Computed values

monoclinic Pt-Ti compound PtTi (No. 12) was studied in PBEsol, where its ρ<sub>calc</sub> equals 13.20 g/cc, its mean distance to the closest neighbouring atom equals 2.619 Å, its a-axis lattice constant equals 9.274 Å, its lattice constant b equals 2.778 Å, its c equals 4.789 Å and its β angle of the conventional unit cell equals 97.76 degrees.

Ba2TiGeO6 (P4/mmm) was studied in rigid-ion Morse (force field), where its elastic constant C<sub>44</sub> equals 143.7 GPa, its Poisson's ratio (Voigt–Reuss–Hill average) equals 0.277, its isotropic aggregate V<sub>P</sub> equals 6.722 km s⁻¹, its polycrystalline shear wave velocity equals 3.732 km s⁻¹ and its elastic Debye temperature θ<sub>D</sub> equals 534.5 K.

Within rVV10, triclinic C<sub>52</sub>H<sub>46</sub>S<sub>4</sub> (No. 2) (remark: doubtful) is found to have a m<sub>e</sub>* of 2.44 m_0.

orthorhombic Ta-Co-Ir-Ni compound TaCoIrNi (No. 47) was studied in r²SCAN, where its atomic volume equals 13 Å^3/atom.

trigonal Pd<sub>5</sub>Cu<sub>4</sub>Ge<sub>2</sub>Sb (No. 156) was studied in PET-OMat-S (machine-learned potential), where its atomic volume equals 15 Å^3/atom.

Within r²SCAN, tetragonal Ni-Cu compound Ni<sub>3</sub>Cu<sub>5</sub> (No. 99) (uniaxially strained by -1% along [110]) is found to have an average transverse strain of 0.345 %.

SiSn (P63mc) (+1% biaxial strain in the (0001) plane) was studied in WC, where its elastic strain energy equals 2.369 meV atom⁻¹ and its average in-plane normal stress (+ tensile, − compressive) equals 1.321 GPa.

trigonal Ag-Au-Ni-Bi compound AgAuNiBi (No. 156) was studied in HSE06, where its enthalpy of formation equals 0.3 eV/atom.

Within HSE06, GaAl4PAs4 (R3m) is found to have a calculated energy gap of 1.9 eV.

Within HSE06, orthorhombic Ag<sub>2</sub>GeTe<sub>3</sub> (No. 36) (-3% equibiaxial strain in (100)) is found to have an a-axis lattice constant of 13.79 Å, a lattice constant b of 7.526 Å, a c of 7.070 Å, a ρ<sub>calc</sub> of 6.076 g/cc, a mean distance to the closest neighbouring atom of 2.631 Å and a shortest Te nearest-neighbour distance of 2.554 Å.

Within HSE06, InSc3O6 (Cm) is found to have a calculated minimum direct band gap of 5.342 eV.

Yb4Sb2O (I4/mmm) (on the lattice of Eu4Sb2O) was studied in HSE06 (remark: 4f levels left out), where its calculated minimum direct band gap equals 1.608 eV.

Within r²SCAN+D3(BJ)-ATM, monoclinic lithium lanthanum tantalum oxide (LiLa<sub>2</sub>TaO<sub>6</sub>) (No. 14) (at a pressure of 6 GPa) is found to have a m<sub>e</sub>* of 1.90 m_0.

trigonal Mg<sub>2</sub>Ga<sub>2</sub>Te<sub>2</sub>Se<sub>3</sub> (No. 164) was studied in SevenNet-l3i5+D3(BJ) (machine-learned potential), where its minimum optical phonon frequency ω<sub>min</sub> at the Γ point (imaginary modes negative) equals 18.01 1/cm.

tetragonal Sc<sub>5</sub>Sb<sub>4</sub>Te (No. 87) was studied in HSEsol, where its calculated energy gap equals 0.0 eV.

Within r²SCAN, monoclinic KH<sub>2</sub>PO<sub>3</sub>Se (No. 8) is found to have an atomic volume of 15 Å^3/atom.

tetragonal Ru-Cu-Al compound RuCu<sub>4</sub>Al<sub>2</sub> (No. 107) was studied in MACE-MPA-0 (machine-learned potential), where its bulk elastic modulus equals 132 GPa.

Within PBEsol, PtAgIr6 (P4/mmm) (remark: without LO-TO splitting) is found to have a maximum zone-center phonon frequency (no LO-TO splitting) of 210 1/cm.

Within rev-vdW-DF2, VSn2PtS8 (P2/m) (-2.4% uniaxial strain along [100]) is found to have a distance from Sn to its farthest first-shell neighbor of 2.564 Å and an average transverse strain of 0.921 %.

cubic lead scandium bismuth oxide (Pb<sub>2</sub>ScBiO<sub>6</sub>) (No. 225) was studied in TASK (remark: doubtful), where its hole eff. mass (directional harmonic avg.) equals 1.520 m_0.

Sc3Pt4Zn2 (C2/m) was studied in PET-OMat-S (machine-learned potential) (remark: without LO-TO splitting), where its maximum zone-center phonon frequency (no LO-TO splitting) equals 259 1/cm.

rhombohedral cesium technetium chloride (CsTcCl<sub>6</sub>) (No. 166) was studied in PET-MAD-S 1.6 (machine-learned potential), where its atomic volume equals 29 Å^3/atom.

Within PBEsol, rhombohedral manganese sulfide (Mn<sub>2</sub>S<sub>3</sub>) (No. 167) (at a pressure of 1.5 GPa) is found to have an average DOS within approximately ±0.2 eV of the Fermi level of 0.570 states/eV per atom and a maximum spin magnetic moment on a single atom of 1.984 Bohr magnetons.

RbKPb2As2 (P3m1) was studied in rev-vdW-DF2 (remark: doubtful: it includes the strain energy of another functional's geometry), where its enthalpy of formation equals -0.3 eV/atom.

monoclinic potassium gallium sulfide (KGaS<sub>2</sub>) (No. 5) was studied in r²SCAN0, where its calculated minimum direct band gap equals 5.141 eV.

PdTeSe (Pmn21) was studied in PBEsol, where its average DOS within approximately ±0.2 eV of the Fermi level equals 0.579 states/eV per atom, its VRH shear modulus G equals 16.68 GPa, its polycrystalline Young's modulus (Hill) equals 47.23 GPa, its Poisson's ratio (Voigt–Reuss–Hill average) equals 0.416, its isotropic aggregate V<sub>P</sub> equals 3.869 km s⁻¹ and its polycrystalline shear wave velocity equals 1.471 km s⁻¹.

Within r²SCAN, tetragonal Cr<sub>4</sub>BC (No. 127) is found to have an atomic volume of 9 Å^3/atom.

monoclinic Fe-Pt-Mn-Ni compound Fe<sub>2</sub>Pt<sub>2</sub>MnNi<sub>2</sub> (No. 12) was studied in PET-OMat-S (machine-learned potential), where its bulk elastic modulus equals 402 GPa.

Within HSE06, rhombohedral Ba<sub>2</sub>SbBr (No. 166) is found to have a calculated energy gap of 1.6 eV.

tetragonal calcium gallium antimonide (CaGa<sub>2</sub>Sb) (No. 123) was studied in r²SCAN, where its ρ<sub>calc</sub> equals 5.449 g/cc and its avg. NN distance at the Ga site (12 neighbors) equals 3.190 Å.

TaO2 (P-3m1) was studied in SCAN+rVV10, where its enthalpy of formation equals -2.5 eV/atom.

Within HSE06+D3(BJ), Ti2SiAsTe2 (P-4m2) is found to have an atomic volume of 19 Å^3/atom.